{"formula": "H interstitial close to the Si(111)/SiO2 interface", "case": "9.0 Å from interface 2 into the Si, q = +1: bonded to 2 Si, q = -1: bonded to 1 Si", "xc": "r2SCAN", "remark": "one site in one model; the same calculation in HSE06 missed its lab check", "Fermi energy relative to the Si VBM at which charge states +1 and -1 are equally stable [eV]": 0.58}